At the RPBE level, a single H atom adsorbed on clean WC(0001) with W as the outermost layer (remark: the same calculation in r2SCAN+rVV10 missed its lab check on barriers) shows a lowest hopping diffusion barrier of 0.352 eV. At the RPBE on r2SCAN+rVV10 geometries level, (001)-oriented o-HfO$_{2}$ (Pca2_1) between two shorted LaNiO$_{3}$(001) electrodes terminated by NiO$_{2}$ planes (t = 8 cation planes, cubic perovskite LaNiO$_{3}$ electrode adopting the film lattice, abrupt interfaces, monodomain, P counted from cubic fluorite) (remark: not checked against measurements; the electrode is strained by up to 6.6%; an electrode reconstructed; sensitive to spin; a band edge is near the Fermi level in r2SCAN+rVV10, so carriers may spill into the film) shows an electric field across the film thickness (negative when opposing the polarisation) of -0.3 MV/cm. At the rev-vdW-DF2 level, CH3O adsorbed on Hf/N-terminated HfN(100) (remark: this method missed its lab check) shows a formation energy relative to CH$_{4}$(g), H$_{2}$O(g) and H$_{2}$(g) of -0.74 eV. According to LAK on r2SCAN geometries, an O atom (bonded to 4 In; to 4 In and 1 Zn without the defect; 3.47 Å from the defect) at an O vacancy holding two H (charge 0; as two H on metals; the missing O was bonded to 2 In and 2 Zn; nearest metals In at 2.1 Å, Zn at 2.3 Å, In at 2.4 Å, Zn at 2.6 Å and Zn at 3.7 Å) in amorphous oxide with a metal composition of In:Ga:Zn = 5:1:3 (remark: such values missed their lab check; a learned potential made the glass) has a ¹⁷O quadrupole coupling constant (C_Q) of 2.17 MHz.